[DFT (r2SCAN)] CaPt2Zn2 (I4/mmm): density of states at the Fermi level = 0.30 per eV per atom
[DFT (r2SCAN)] Ca2GeIr3 (R-3m): density of states at the Fermi level = 0.59 per eV per atom
[DFT (r2SCAN)] GaPt8Sr3 (R3m): density of states at the Fermi level = 0.36 per eV per atom
[DFT (r2SCAN)] CoIrRuW (Pmmm): density of states at the Fermi level = 0.48 per eV per atom
[DFT (r2SCAN)] Ba4Pt3Ge (Pmm2): density of states at the Fermi level = 0.41 per eV per atom
[DFT (r2SCAN)] WNi4P16 (C2/c): density of states at the Fermi level = 0.39 per eV per atom
[DFT (r2SCAN)] Al2Pd (Fm-3m): density of states at the Fermi level = 0.37 per eV per atom
[DFT (r2SCAN)] Nb4Ir5Ga (Pmmm): density of states at the Fermi level = 0.67 per eV per atom
[DFT (r2SCAN)] rutile NbO2 (P42/mnm): density of states at the Fermi level = 0.48 per eV per atom
[DFT (r2SCAN)] Al2Au3Cu3 (Pmmm): density of states at the Fermi level = 0.27 per eV per atom
[DFT (r2SCAN)] FePRe (Pnma): density of states at the Fermi level = 0.26 per eV per atom
[r²SCAN+rVV10] Eu3In2P4 (Pnnm): density of states at the Fermi level = 0.14 per eV per atom